Crystal	Space group	Case	Theory	Remark	Fermi contact term for ⁶⁹Ga [MHz]	⁶⁹Ga anisotropic hyperfine parameter b (A∥ = a + 2b) [MHz]
wurtzite GaN	P63mc	W on Ga's site, charge +2, spin 1/2, about Cs symmetry, nucleus: Ga with 4 N at 1.92 to 2.01 Å, 3.23 Å from the atom with the most spin	r2SCAN on HSE06 geometries	the isotropic part lacks core polarization; in a test radical the isotropic part was over 25% off the all-electron value	158	7.25